DFT results

* Hf$_{3}$CuBi [C2/m, monoclinic]: r²SCAN cell volume per atom 21 Å³ per atom
* MgHfRh2Ga2 [P-3m1]: r²SCAN cell volume per atom 16 Å³ per atom
* K$_{3}$Pr$_{2}$PmO$_{6}$ [C2/m, monoclinic]: r²SCAN cell volume per atom 18 Å³ per atom
* NbRuPd [Cmcm, orthorhombic]: r²SCAN cell volume per atom 15 Å³ per atom
* Y$_{3}$Mg$_{3}$Cu$_{2}$Au [P$\bar{6}$2m, hexagonal]: r²SCAN cell volume per atom 22 Å³ per atom
* Fr$_{2}$Pb(NO$_{3}$)$_{2}$Cl$_{2}$ [I4$_{1}$/amd, tetragonal]: r²SCAN cell volume per atom 21 Å³ per atom
* Ta$_{4}$ZnSiC$_{2}$ [P$\bar{6}$m2, hexagonal]: r²SCAN cell volume per atom 14 Å³ per atom
* Na$_{2}$Ba$_{2}$SrAl$_{4}$F$_{20}$ [P2$_{1}$/c, monoclinic]: r²SCAN cell volume per atom 13 Å³ per atom
* CsBe2PuF8 [C2]: r2SCAN+U cell volume per atom 16 Å³ per atom
* Sr2La2CuMnO8 [C2/m]: r2SCAN+U cell volume per atom 13 Å³ per atom
* Y2Ni5Zn5 [Pmmm]: r²SCAN cell volume per atom 15 Å³ per atom
* SrEuMgWO6 [F-43m]: r²SCAN cell volume per atom 12 Å³ per atom
* C$_{21}$H$_{14}$N$_{2}$O [P2$_{1}$, monoclinic]: r2SCAN+rVV10 cell volume per atom 10 Å³ per atom
* CaRhGaGe2 [I-4m2]: r²SCAN cell volume per atom 18 Å³ per atom
* Nb$_{4}$VMn$_{5}$ [P4/mmm, tetragonal]: r²SCAN cell volume per atom 14 Å³ per atom
* K4BaSi3O9 [Ama2]: r²SCAN cell volume per atom 16 Å³ per atom